DFT results

second transition state in the aqueous cleavage of the Al-N bond of [Al(OH)3-NH2]⁻ (a cluster model of AlN in an alkali) by F⁻, 3 further explicit waters, etchant at 1 mol/L, a path on which the metal first binds the new group; at this point: Al-N breaks / ωB97M-V/SMD//B3LYP-D4 (remark: continuum solvation is poor at so high a charge) / WBI(Al–N_leaving) 0.14 / intrinsic atomic orbital (IAO) charge on the Al center 1.47 e / leaving-nitrogen IAO charge -0.83 e
TS1 structure for attack of HCl on Al(OH)2(H2O)-NHAl(OH)2(H2O) (a molecular model of AlN) leading to Al–N cleavage in water, 3 further explicit waters, etchant at 1 mol/L, its parts already together, a path on which the metal first binds the new group; at this point: Al-Cl forms / ωB97M-V/SMD//B3LYP-D4 / WBI(Al–N_leaving) 0.45 / intrinsic atomic orbital (IAO) charge on the Al center 1.46 e / leaving-nitrogen IAO charge -1.05 e / Wiberg bond order of the Al–Cl bond being formed 0.29
second transition state in the aqueous cleavage of the Al-N bond of [Al(OH)3-NH2]⁻ (a cluster model of AlN in an alkali) by HF2⁻, 3 further explicit waters, etchant at 1 mol/L, a path on which the metal first binds the new group; at this point: Al-N breaks / ωB97M-V/SMD//B3LYP-D4 (remark: continuum solvation is poor at so high a charge) / WBI(Al–N_leaving) 0.10 / intrinsic atomic orbital (IAO) charge on the Al center 1.50 e / leaving-nitrogen IAO charge -0.84 e
second transition state of attack by aqueous HF with H3O⁺ on the AlN model cluster Al(OH)2(H2O)-NHAl(OH)2(H2O) (Al–N cleavage pathway), 3 further explicit waters, etchant at 1 mol/L, its parts already together, a path on which the metal first binds the new group; at this point: Al-N breaks and H transfer / ωB97M-V/SMD//B3LYP-D4 / WBI(Al–N_leaving) 0.12 / intrinsic atomic orbital (IAO) charge on the Al center 1.55 e / leaving-nitrogen IAO charge -1.06 e
first transition state in the aqueous cleavage of the Al-N bond of Al(OH)2(H2O)-NHAl(OH)2(H2O) (a cluster model of AlN) by H2O2 (keeping its O-O bond), 3 further explicit waters, etchant at 1 mol/L, a path on which the metal first binds the new group; at this point: Al-O forms / ωB97M-V/SMD//B3LYP-D4 / WBI(Al–N_leaving) 0.48 / intrinsic atomic orbital (IAO) charge on the Al center 1.54 e / leaving-nitrogen IAO charge -1.06 e / Wiberg bond order of the Al–O bond being formed 0.09
transition state in the aqueous cleavage of the Al-N bond of Al(OH)2(H2O)-NHAl(OH)2(H2O) (a cluster model of AlN) by HBr, 3 further explicit waters, etchant at 1 mol/L, its parts already together, direct path with no adduct; at this point: Al-Br forms and Al-N breaks / ωB97M-V/SMD//B3LYP-D4 / WBI(Al–N_leaving) 0.11 / intrinsic atomic orbital (IAO) charge on the Al center 1.32 e / leaving-nitrogen IAO charge -1.06 e / Wiberg bond order of the Al–Br bond being formed 0.73
first transition state in the aqueous cleavage of the Al-N bond of Al(OH)2(H2O)-NHAl(OH)2(H2O) (a cluster model of AlN) by HO2⁻ (keeping its O-O bond), 3 further explicit waters, etchant at 1 mol/L, a path on which the metal first binds the new group; at this point: Al-O forms and 2 H transfers / ωB97M-V/SMD//B3LYP-D4 / WBI(Al–N_leaving) 0.40 / intrinsic atomic orbital (IAO) charge on the Al center 1.44 e / leaving-nitrogen IAO charge -1.05 e / Wiberg bond order of the Al–O bond being formed 0.38
second transition structure along the aqueous reaction pathway for Cl⁻-mediated Al–N scission in AlN modeled as an Al(OH)2(H2O)-NHAl(OH)2(H2O) cluster, 3 further explicit waters, etchant at 1 mol/L, a path on which the metal first binds the new group; at this point: Al-N breaks / ωB97M-V/SMD//B3LYP-D4 / WBI(Al–N_leaving) 0.12 / intrinsic atomic orbital (IAO) charge on the Al center 1.34 e / leaving-nitrogen IAO charge -1.07 e